DFT results

a-In–Ga–Zn–O with cation ratio In:Ga:Zn = 2:1:2, In atom (neighbours O at 2.10, 2.12, 2.13, 2.14 and 2.18 Å; nearest metal Zn at 2.97 Å; 2.17 Å from the defect) at an O vacancy (charge +2; the missing O was bonded to 3 In; nearest metals In at 2.2 Å, In at 2.9 Å, In at 3.0 Å, Zn at 3.1 Å and Ga at 3.6 Å)
functional: r²SCAN
remark: not checked against measurements; a learned potential made the glass; without the cell's charged background, about 0.2 eV higher per unit of positive charge; with the core hole its sign may differ
initial-state In 1s core-level binding energy shift relative to the In average in the defect-free film: 0.43 eV
initial-state chemical shift of the In 1s XPS binding energy from the same atom's defect-free value: 0.66 eV